EuScSi₂O₇ in No. 5 by r2SCAN meta-GGA -> d_NN(Si–O) 1.62 angstrom, d_NN(Sc–O) 2.09 angstrom, d_NN(Eu–O) 2.27 angstrom
ilmenite-type cadmium metagermanate by r2SCAN meta-GGA -> single-crystal elastic constant C11 326 GPa, single-crystal elastic constant C12 153 GPa, single-crystal elastic constant C13 104 GPa, single-crystal elastic constant C33 243 GPa, single-crystal elastic constant C44 39.2 GPa, single-crystal elastic constant C14 12.1 GPa
LaBiO₃ in No. 161 by r2SCAN meta-GGA -> hole effective mass m_h* in the (001) plane 4.0 m_e, m_h* along c 4.2 m_e
K₂Li₁₄Zr₃O₁₄ in No. 71 by r2SCAN meta-GGA -> theoretical direct gap E_g^dir 5.26 eV
Mn₂Fe₅Al in No. 139 by r2SCAN meta-GGA (remark: metallic, and in good metals electrons carry most of the heat) -> Pugh's ductility index (B/G) 2.44, P-wave velocity V_P 5.65 km/s, shear sound velocity 2.91 km/s, Debye velocity 3.26 km/s, Debye temperature T_D 419 K, minimal lattice thermal conductivity (k_min) 1.2 W/(m K)
Heusler TbPd₂Sn by r2SCAN meta-GGA -> elastic shear modulus 20.0 GPa, modulus of elasticity 56.8 GPa, Poisson's ratio ν 0.42, ρ_calc 10.6 g/cm3, hydrostatic bulk modulus 119 GPa, A_U 0.13
Ca2Pt8P in Amm2 by r2SCAN meta-GGA -> principal component of the electric field gradient at the calcium site 1.30 ×10²¹ V/m², η of the EFG at Ca 0.58, absolute value of the nuclear quadrupole coupling constant of calcium 1.28 MHz, highest pure quadrupole resonance frequency of calcium 0.266 MHz, principal component of the electric field gradient at the phosphorus site 4.19 ×10²¹ V/m², η of the EFG at P 0.69
lanthanum aluminum germanide in No. 109 by r2SCAN meta-GGA -> λ at the reflectance dip 510 nm, R at the reflectance dip 42 %